## O_i in a TiN(111)/a-HfO2/TiN(111) stack with 5.2 extra O atoms/nm², 1.3 Å from the electrode's outer plane at interface 2, 8.6×10¹³ per cm²
DFT (PBEsol) results
remark: one site in one model; the defect moves or rebonds away from this site; includes a wider rearrangement of the stack; the oxide holds a little charge at the Fermi level; only its sign was checked against measurements
change in electron barrier height, ΔΦB,n (positive = higher EWF): 0.34 eV

## O_i in an W(110)/a-HfO2/W(110) stack, 1.2 Å from the electrode's outer plane at interface 1, 8.8×10¹³ per cm²
LAK results
remark: one site in one model; includes a wider rearrangement of the stack; only its sign was checked against measurements
change in electron barrier height, ΔΦB,n (positive = higher EWF): 0.03 eV

## N on O's site in a stack of amorphous HfO2 between TaN(001) electrodes with 4.8 more O per nm², 2.1 Å from the electrode's outer plane at interface 1, at a site bonded to 2 Hf + 1 Ta, 8.0×10¹³ per cm²
LAK results
remark: one site in one model; includes a wider rearrangement of the stack; only its sign was checked against measurements
change in electron barrier height, ΔΦB,n (positive = higher EWF): 0.06 eV

## O vacancy in a stack of amorphous ZrO2 sandwiched between TiN(001) electrodes, 2.3 Å from the electrode's outer plane at interface 2, at a site bonded to 1 Ti + 3 Zr, 8.6×10¹³ per cm²
DFT (r2SCAN) results
remark: one site in one model; the defect moves or rebonds away from this site; another form of the defect shifts it differently; includes a wider rearrangement of the stack; the oxide holds a little charge at the Fermi level; only its sign was checked against measurements
change in electron barrier height, ΔΦB,n (positive = higher EWF): -0.28 eV

## O vacancy in a stack of orthorhombic Hf0.5Zr0.5O2 between W(001) electrodes, 4.0 Å from the electrode's outer plane at interface 2, in the orthorhombic Hf0.5Zr0.5O2, at a site bonded to 1 Hf + 2 Zr, 7.5×10¹³ per cm²
LAK results
remark: one site in one model; only its sign was checked against measurements
change in electron barrier height, ΔΦB,n (positive = higher EWF): -0.04 eV

## interstitial H in a stack of monoclinic HfO2(010) between Pt(111) electrodes, 1.7 Å from the electrode's outer plane at interface 1, 9.4×10¹³ per cm²
DFT (r2SCAN) results
remark: one site in one model; only its sign was checked against measurements
change in electron barrier height, ΔΦB,n (positive = higher EWF): -0.04 eV

## Al on Ti's site in a stack of amorphous HfO2 and amorphous SiO2 between TiN(001) electrodes with 1.7 more O per nm², in the electrode's outer plane at interface 1 (with the amorphous HfO2), at a site bonded to 5 N + 1 O, 8.6×10¹³ per cm²
DFT (r2SCAN) results
remark: one site in one model; only its sign was checked against measurements
change in electron barrier height, ΔΦB,n (positive = higher EWF): -0.04 eV

## interstitial H in a stack of orthorhombic Hf0.5Zr0.5O2 between TiN(111) electrodes with 5.6 more O per nm², 2.6 Å inside the electrode from interface 1, 6.3×10¹³ per cm²
hybrid DFT (HSE06) results
remark: one site in one model; run without spin; only its sign was checked against measurements
change in electron barrier height, ΔΦB,n (positive = higher EWF): 0.04 eV

## Nb substituting for Hf in a stack of monoclinic HfO2(010) sandwiched between Mo(110) electrodes with 5.6 extra O atoms/nm², 3.2 Å from the electrode's outer plane at interface 1, in the monoclinic HfO2, at a site bonded to 7 O, 9.4×10¹³ per cm²
LAK results
remark: one site in one model; only its sign was checked against measurements
change in electron barrier height, ΔΦB,n (positive = higher EWF): -0.15 eV

## Cl on O's site in a stack of amorphous Al2O3 between Mo(110) electrodes, 1.8 Å from the electrode's outer plane at interface 1, at a site bonded to 1 Al + 3 Mo, 8.9×10¹³ per cm²
DFT (PBEsol) results
remark: one site in one model; includes another atom's leaving its site; includes a wider rearrangement of the stack; only its sign was checked against measurements
change in electron barrier height, ΔΦB,n (positive = higher EWF): -0.58 eV

## Mo on Si's site in a stack of amorphous SiO2 between Mo(110) electrodes with 1.8 more O per nm², 2.4 Å from the electrode's outer plane at interface 1, at a site bonded to 4 O, 8.9×10¹³ per cm²
DFT (PBEsol) results
remark: one site in one model; includes another atom's leaving its site; includes a wider rearrangement of the stack; only its sign was checked against measurements
change in electron barrier height, ΔΦB,n (positive = higher EWF): 0.23 eV

## oxygen vacancy in Pt(111)/a-ZrO2/Pt(111) stack, 3.9 Å from the electrode's outer plane at interface 1, in the amorphous ZrO2, at a site bonded to 3 Zr, 9.9×10¹³ per cm²
hybrid DFT (HSE06) results
remark: one site in one model; includes another atom's leaving its site; includes a wider rearrangement of the stack; run without spin; only its sign was checked against measurements
change in electron barrier height, ΔΦB,n (positive = higher EWF): -0.66 eV

## Al_Ti in a stack of (001)-oriented m-HfO2 between (001)-oriented Ti3AlC electrodes, in the electrode's outer plane at interface 1, at a site bonded to 4 Al + 1 C + 1 O, 7.5×10¹³ per cm²
DFT (r2SCAN) results
remark: one site in one model; only its sign was checked against measurements
change in electron barrier height, ΔΦB,n (positive = higher EWF): 0.13 eV

## oxygen vacancy in TiN(001)/a-Ta2O5/TiN(001) stack with 5.2 extra O atoms per nm², 2.0 Å from the electrode's outer plane at interface 1, at a site bonded to 1 Ta + 1 Ti, 8.6×10¹³ per cm²
DFT (r2SCAN) results
remark: one site in one model; only its sign was checked against measurements
change in electron barrier height, ΔΦB,n (positive = higher EWF): -0.02 eV